[HSE06] Si monovacancy near the interface between Si3N4 and Si(111), 1.7 Å into the Si from interface 1, at a site bonded to 4 Si (remark: one site in one model): net spin moment (charge state -1) = 1 μB, shortest distance across the vacancy, Si-Si (charge state -1) = 2.59 Å, largest Hirshfeld spin of one atom, on Si (charge state -1) = 0.45 μB